cubic C [Fd-3m, No. 227], in compression along [100], other stresses relaxed by r2SCAN meta-GGA => lateral strain normal to both the load axis and [010] at 0.8% axial compression 0.1 %, lateral strain normal to both the load axis and [010] at 2% axial compression 0.2 %, lateral strain normal to both the load axis and [010] at 4% axial compression 0.5 %, lateral strain normal to both the load axis and [010] at 6% axial compression 0.8 %, lateral strain normal to both the load axis and [010] at 8% axial compression 1.2 %, lateral strain normal to both the load axis and [010] at 10% axial compression 1.6 %
hexagonal GaN [P6₃mc, No. 186], wurtzite structure, under a constant hydrostatic tension of 2 GPa, in tension along [2-1-10], other stresses relaxed, stress and strain counted from the hydrostatic state by r2SCAN meta-GGA => transverse strain ε⊥ orthogonal to [0001] and the load under an applied tensile strain of 15% -5.0 %, transverse strain ε⊥ orthogonal to [0001] and the load under an applied tensile strain of 17.5% -5.8 %, transverse strain ε⊥ orthogonal to [0001] and the load under an applied tensile strain of 20% -6.8 %, transverse strain ε⊥ orthogonal to [0001] and the load under an applied tensile strain of 22.5% -7.8 %, transverse strain ε⊥ orthogonal to [0001] and the load under an applied tensile strain of 25% -9.0 %, transverse strain ε⊥ orthogonal to [0001] and the load under an applied tensile strain of 27.5% -10.6 %
cubic Ta [Im-3m, No. 229], in tension along [111], other stresses relaxed by r2SCAN meta-GGA => transverse strain ε⊥ orthogonal to [1-10] and the load under an applied tensile strain of 1% -0.3 %, transverse strain ε⊥ orthogonal to [1-10] and the load under an applied tensile strain of 2.5% -0.8 %, transverse strain ε⊥ orthogonal to [1-10] and the load under an applied tensile strain of 5% -1.6 %, transverse strain ε⊥ orthogonal to [1-10] and the load under an applied tensile strain of 7.5% -2.4 %, transverse strain ε⊥ orthogonal to [1-10] and the load under an applied tensile strain of 8.8% -2.9 %
tetragonal WSi₂ [I4/mmm, No. 139], C11b structure, under a constant hydrostatic pressure of 4 GPa, in tension along [100], other stresses relaxed, stress and strain counted from the hydrostatic state by r2SCAN meta-GGA (remark: past the first instability in r2SCAN) => ε_trans along [010] at ε_axial = +15% -3.8 %, ε_trans along [010] at ε_axial = +16.2% -4.5 %, ε_trans along [010] at ε_axial = +17.5% -5.8 %
AlN [P63mc], ordered alloy with Si on 1 of 8 N sites, wurtzite structure, neutral Al8N7Si cell of symmetry P3m1, in tension along [0001], other stresses relaxed by r2SCAN meta-GGA (remark: run without spin, though a magnetic state lies lower at the highest stress) => transverse strain ε⊥ orthogonal to [2-1-10] and the load under an applied tensile strain of 1% -0.2 %, transverse strain ε⊥ orthogonal to [2-1-10] and the load under an applied tensile strain of 2.5% -0.5 %, transverse strain ε⊥ orthogonal to [2-1-10] and the load under an applied tensile strain of 5% -0.9 %, transverse strain ε⊥ orthogonal to [2-1-10] and the load under an applied tensile strain of 7.5% -1.3 %, transverse strain ε⊥ orthogonal to [2-1-10] and the load under an applied tensile strain of 8.8% -1.4 %, transverse strain ε⊥ orthogonal to [2-1-10] and the load under an applied tensile strain of 10% -1.5 %
SiO2 [P3121], α-quartz structure, in compression along [0001], other stresses relaxed by r2SCAN meta-GGA => ε_trans along [2-1-10] at ε_axial = −12% 4.1 %
cubic MgO [Fm-3m, No. 225], in tension along [111], other stresses relaxed by r2SCAN meta-GGA => ε_trans along [1-10] at ε_axial = +1% -0.1 %, ε_trans along [1-10] at ε_axial = +2.5% -0.3 %, ε_trans along [1-10] at ε_axial = +5% -0.5 %, ε_trans along [1-10] at ε_axial = +7.5% -0.7 %, ε_trans along [1-10] at ε_axial = +10% -0.8 %, ε_trans along [1-10] at ε_axial = +12.5% -0.8 %
InP [F-43m], in tension along [100], other stresses relaxed by r2SCAN meta-GGA => transverse strain ε⊥ orthogonal to [010] and the load under an applied tensile strain of 30% -6.5 %, transverse strain ε⊥ orthogonal to [010] and the load under an applied tensile strain of 32.5% -7.0 %, transverse strain ε⊥ orthogonal to [010] and the load under an applied tensile strain of 35% -7.6 %, transverse strain ε⊥ orthogonal to [010] and the load under an applied tensile strain of 37.5% -8.4 %, transverse strain ε⊥ orthogonal to [010] and the load under an applied tensile strain of 40% -9.8 %
hexagonal TaN [P-6m2, No. 187], WC-type structure, under a constant hydrostatic pressure of 4 GPa, in tension along [2-1-10], other stresses relaxed, stress and strain counted from the hydrostatic state by r2SCAN meta-GGA => ε_trans along [0001] at ε_axial = +15% -1.6 %, ε_trans along [0001] at ε_axial = +17.5% -1.8 %, ε_trans along [0001] at ε_axial = +20% -2.1 %, ε_trans along [0001] at ε_axial = +22.5% -2.3 %, ε_trans along [0001] at ε_axial = +25% -2.6 %, ε_trans along [0001] at ε_axial = +27.5% -3.0 %
Si [Fd-3m, No. 227], ordered alloy formed by replacing 1 out of every 16 Si atoms with As, neutral Si15As cell of symmetry F-43m, in tension along [111], other stresses relaxed by r2SCAN meta-GGA => ε_trans along [1-10] at ε_axial = +1% -0.2 %, ε_trans along [1-10] at ε_axial = +2.5% -0.6 %, ε_trans along [1-10] at ε_axial = +5% -1.0 %, ε_trans along [1-10] at ε_axial = +7.5% -1.3 %, ε_trans along [1-10] at ε_axial = +10% -1.6 %, ε_trans along [1-10] at ε_axial = +12.5% -1.8 %
GaAs [F-43m, No. 216], ordered alloy formed by replacing 1 out of every 8 As atoms with C, neutral Ga8As7C cell of symmetry F-43m, in tension along [111], other stresses relaxed by r2SCAN meta-GGA => ε_trans along [1-10] at ε_axial = +13.1% -1.9 %, ε_trans along [1-10] at ε_axial = +13.8% -1.9 %, ε_trans along [1-10] at ε_axial = +14.4% -1.9 %, ε_trans along [1-10] at ε_axial = +15% -1.9 %
cubic Rh [Fm-3m, No. 225], under a constant hydrostatic pressure of 8 GPa, in tension along [111], other stresses relaxed, stress and strain counted from the hydrostatic state by r2SCAN meta-GGA (remark: run without spin, though a magnetic state lies lower at the highest stress; past the first instability in r2SCAN) => ε_trans along [1-10] at ε_axial = +25% -3.4 %, ε_trans along [1-10] at ε_axial = +27.5% -3.7 %